## non-crystalline InGaZnO4 formed by cooling at 270 kelvin per picosecond, O atom (bonded to 1 In, 1 Ga and 1 Zn; to 2 In, 1 Ga and 1 Zn without the defect; 2.51 Å from the defect) at an O vacancy holding one H (charge -1; as H on metal; the missing O was bonded to 2 In and 2 Ga; nearest metals Ga at 1.8 Å, Ga at 2.3 Å, In at 2.5 Å, Zn at 3.4 Å and In at 3.5 Å)
LAK on r2SCAN geometries results
remark: such values missed their lab check; a learned potential made the glass; the structure isn't a minimum in HSE06; it may ionize in a larger cell; metals trap two of the electrons, and in HSE06 such forms are almost never as stable as charge +1; includes a lasting rearrangement of the glass
¹⁷O C_Q: 5.54 MHz